Computed values

Compound  System  Theory  Remark  Result
InGaZnO₄ with an amorphous structure  Zn atom (bonded to 4 O; 3.48 Å from the defect) at an O vacancy holding two H (charge 0; as two H on metals; the missing O was bonded to 2 In, 1 Ga and 1 Zn; nearest metals In at 2.1 Å, Zn at 2.2 Å, Ga at 2.3 Å, In at 2.6 Å and Zn at 3.0 Å)  r2SCAN meta-GGA  not checked against measurements; a learned potential made the glass; with the core hole its sign may differ  Zn 1s binding energy shift in the initial-state approximation, relative to the Zn mean in the pristine film 0.36 eV; initial-state Zn 1s core-level binding energy shift relative to the same atom in the defect-free structure -0.01 eV
amorphous SiO₂ surface bearing 4.1 OH groups per nm²  reaction [C4H7O2]* + MoCl5 → Cl* + [C4H7O2]MoCl4 at a full inhibitor layer of butanoic acid (bound by nPrCOOH + OH* → C4H7O2* + H2O; 3.4 per nm²), 1.45 nm² surface unit cell  rev-vdW-DF2//r2SCAN+rVV10  not checked against measurements; an unconfirmed saddle; one patch of a glass that a learned potential made; the slab has a lower form  apparent activation energy relative to the separated reactants 0.78 eV; surface reaction barrier starting from the adsorbed state 1.88 eV